r2SCAN run on Ta₂RuAu (P4/nmm), (001)-oriented surface (remark: on (001), next to Au) finished: activation barrier Ea for dissociative adsorption of H₂O(g) calculated with the r2SCAN functional = 1.28 eV, H₂O dissociation barrier relative to the adsorbed molecule at the r2SCAN level = 1.52 eV, H₂O dissociation TS energy (r2SCAN) = 1.28 eV, r²SCAN co-adsorption energy of adjacent H₂O fragments = 0.80 eV
r2SCAN run on Ta₂OsAu (P4/nmm), (001)-oriented surface (remark: on (001), next to Au) finished: activation barrier Ea for dissociative adsorption of H₂O(g) calculated with the r2SCAN functional = 1.28 eV, H₂O dissociation barrier relative to the adsorbed molecule at the r2SCAN level = 1.51 eV, H₂O dissociation TS energy (r2SCAN) = 1.28 eV, r²SCAN co-adsorption energy of adjacent H₂O fragments = 0.81 eV
r2SCAN run on Fe₂Co₄PdPt₈Al (P4/mmm), (114)-oriented surface (remark: on (114)) finished: activation barrier Ea for dissociative adsorption of H₂O(g) calculated with the r2SCAN functional = 0.00 eV
r2SCAN run on Pd₁₇Tl₇ (P4/mmm), (101)-oriented surface (remark: on (101), O next to Pd and Tl, H to Pd) finished: activation barrier Ea for dissociative adsorption of H₂O(g) calculated with the r2SCAN functional = 0.64 eV, H₂O dissociation barrier relative to the adsorbed molecule at the r2SCAN level = 1.02 eV, H₂O dissociation TS energy (r2SCAN) = 0.64 eV, r²SCAN co-adsorption energy of adjacent H₂O fragments = -0.24 eV
the study of a molecule's splitting in DFT (r²SCAN, on a path from the gas that only a learned potential relaxed) run on Zr9N10 (R-3m), (0001) surface (remark: on the second side of (0001)) finished: activation barrier Ea for dissociative adsorption of H₂O(g) calculated with the r2SCAN functional = 0.00 eV
r2SCAN run on hexagonal La₂O₃ (P3̄m1), (011̄1)-oriented surface (remark: on (01−11), with the saddle 0.72 eV below the gas) finished: activation barrier Ea for dissociative adsorption of H₂O(g) calculated with the r2SCAN functional = 0.00 eV
r2SCAN run on Ti₃Ir₂Au₂ (I4/mmm), (001)-oriented surface (remark: on (001), next to Au) finished: activation barrier Ea for dissociative adsorption of H₂O(g) calculated with the r2SCAN functional = 1.41 eV, H₂O dissociation barrier relative to the adsorbed molecule at the r2SCAN level = 1.64 eV, H₂O dissociation TS energy (r2SCAN) = 1.41 eV, r²SCAN co-adsorption energy of adjacent H₂O fragments = 1.05 eV
r2SCAN run on Fe₃Co₁₄Ni₆B₆ (R3̄m), (0001)-oriented surface (remark: on (0001), with the saddle 0.01 eV below the gas) finished: activation barrier Ea for dissociative adsorption of H₂O(g) calculated with the r2SCAN functional = 0.00 eV